[PBE0@PBE] zincblende tin carbide, (110) face, 8.9 Å film with H-terminated surfaces: electron affinity χ = 2.13 eV
[HSE06@PBE] Bi3Sb3Se4Te5 (No. 8), 2D form, 1 layer thick (remark: doubtful): electron affinity χ = 4.22 eV
[PBE+D4] cesium strontium bromide (No. 62), (100) face, 12.6 Å thin film: electron affinity χ = 2.47 eV
[PBE+D3] Ga2AlP3 (No. 119), (100) face, 3.9 Å thin film: electron affinity χ = 3.58 eV
[PBE] Al3P2As (P3m1), (11-20) surface, 5.9 Å film: electron affinity χ = 5.14 eV
[LDA] tetragonal potassium bifluoride, (100) face, 11.2 Å thin film: electron affinity χ = 1.72 eV
[PBE] InGaO3 (R-3), (0001) surface, 9.4 Å film: electron affinity χ = 4.41 eV
[PBE+D3(BJ)] GeSiO4 (No. 20), (110) face, 5.1 Å thin film: electron affinity χ = 4.19 eV
[LDA] ScGaO3 (No. 12), (001) face, 11.7 Å thin film: electron affinity χ = 4.66 eV
[HSE06@PBE] sodium chloride, (001) thin film, approximately 14 Å thick, with Li on the outermost Na sites: electron affinity χ = 1.90 eV
[PBE] ZrSiO4, (001) film, about 8 Å thick, with Se for the outermost O: electron affinity χ = 4.40 eV
[PBE+D3(BJ)] Li2Sr2CTe (No. 31), (100) face, 6.2 Å thin film: electron affinity χ = 2.82 eV
[r2SCAN+D3(BJ)] Sn2GeSSe5 (No. 8), 2D form, 3L (remark: doubtful): electron affinity χ = 5.59 eV
[PBE] zincblende indium antimonide, (110) face, 11.7 Å thin film: electron affinity χ = 4.03 eV [observed: electron affinity 4.59 eV (single crystal, (110) face, photoelectric threshold minus gap)]
[PBE] wurtzite zinc sulfide, (10-10) face, 13.1 Å thin film: electron affinity χ = 3.64 eV [observed: ZnS (phase not stated): electron affinity 3.9 eV (300 K)]
[HSE06@PBE] HfO2 (P42/nmc), (100) surface, 7.1 Å film: electron affinity χ = 1.48 eV [observed: HfO2 (phase not stated): electron affinity 2.7 eV]
[rev-vdW-DF2] GST124 (No. 160), 2D form, 1 layer thick (remark: doubtful): electron affinity χ = 4.94 eV
[PBEsol] Ga2NP (No. 156), (11-20) face, 7.0 Å thin film: electron affinity χ = 4.24 eV
[PBEsol] wurtzite aluminum nitride (No. 186), (11-20) face, 9.3 Å thin film: electron affinity χ = 2.92 eV [observed: AlN (P63mc): electron affinity 1.9 eV]
[SCAN] In2GaAlN4 (No. 160), (11-20) face, 5.0 Å thin film: electron affinity χ = 4.47 eV
[PBEsol] CdHg4Te5 (No. 160), (11-20) face, 4.6 Å thin film: electron affinity χ = 3.68 eV
[PW91] TiSiC2 (No. 156), (11-20) face, 6.5 Å thin film: electron affinity χ = 3.44 eV
[rVV10] rhombohedral molybdenum disulfide, 2D form, 4L (remark: doubtful): electron affinity χ = 4.50 eV [observed: MoS2 (P63/mmc): electron affinity 4 eV]
[PBEsol] SnSiGe2 (No. 160), (11-20) face, 4.1 Å film with H-terminated surfaces: electron affinity χ = 3.11 eV